First-principles data

A neutral N<sub>i</sub> center in Al<sub>3</sub>GaIn<sub>3</sub>N<sub>7</sub> (No. 8) (42-atom supercell, referenced to the pure elements) was studied in PBEsol+D3 (remark: doubtful: it includes the strain energy of another functional's geometry), where its formation energy equals 3.53 eV.
An ultrathin sheet of monoclinic NbWTe4 (No. 8) (1L nanosheet) was studied in r²SCAN+rVV10, where its work function equals 5.12 eV.
Within r²SCAN, a Zn<sub>Pd</sub> center in L12 Pd<sub>3</sub>Ti (substitution level 1/24) is found to have a lattice constant a of 3.893 Å, a mean distance from the doped site to its 12 nearest neighbours of 2.750 Å and a change in volume per atom of -0.009 %.
The (001) surface of CaIrGaAl (C2/m) (7.1 Å film) was studied in vdW-DF-cx (remark: doubtful: it includes the strain energy of another functional's geometry), where its surface energy equals 1.31 J/m².
The (10-10) surface of Zr3CoAl3Sn2 (P-62m) (6.0 Å film) was studied in PBEsol, where its theoretical band gap equals 0.00 eV.
The (100) facet of BiMgCs (No. 129) (t<sub>film</sub> = 10.0 Å) was studied in HSE12s, where its electron affinity equals 2.32 eV.
Within vdW-DF-cx, the (11-20) facet of ordered Cd<sub>0.8</sub>Zn<sub>0.2</sub>S<sub>0.8</sub>Te<sub>0.2</sub> (No. 160) (t<sub>film</sub> = 4.1 Å) is found to have an ionization energy of 5.90 eV.
Cd3SbClI2 (Pm) was studied in r²SCAN, where its theoretical widest gap near the Fermi level equals 1.025 eV and its theoretical gap between filled and empty levels equals 1.025 eV.
ordered Mg<sub>0.25</sub>Zn<sub>0.75</sub>Se<sub>0.25</sub>Te<sub>0.75</sub> (No. 8) was studied in HSE06, where its theoretical band gap equals 1.91 eV.
The (001) facet of Ga<sub>3</sub>Sr<sub>2</sub> (No. 63) (t<sub>film</sub> = 4.3 Å) was studied in MACE-MPA-0 (machine-learned potential), where its surface energy equals 0.66 J/m².
A neutral Ge vacancy (site 3 of 7) in Ge7Si7C2 (Cm) (32-atom cell, from the pure elements) was studied in SevenNet-0 (machine-learned potential) (remark: doubtful: a label or description may not fit the structure that was computed), where its formation energy equals 1.05 eV.
Within mTASK, a neutral v<sub>Si</sub> center in SrLi<sub>2</sub>SiO<sub>4</sub> (No. 121) (32-atom supercell) is found to have a net spin moment of the cell of 3.999 μB and a largest spin moment on one atom of 0.780 μB.
Within TPSSh, a neutral Al<sub>Ga</sub> center (site 1 of 2) in Al<sub>3</sub>Ga<sub>4</sub>As<sub>7</sub> (No. 1) (42-atom supercell) is found to have a theoretical widest gap near the Fermi level of 2.037 eV and a theoretical gap between filled and empty levels of 2.037 eV.
Within r²SCAN, a neutral Au<sub>i</sub> center in BiAuSr<sub>2</sub> (No. 123) (32-atom supercell) is found to have a density of states within about 0.4 eV of the Fermi level of 0.281 states/eV per atom.
Within PBEsol, the (001) surface of CaZnO2 (Pnma) (10.7 Å film) is found to have a surface energy of 1.24 J/m².
The (101) surface of CoGe2 (I4/mcm) (5.6 Å film) was studied in LDA, where its work function equals 4.83 eV.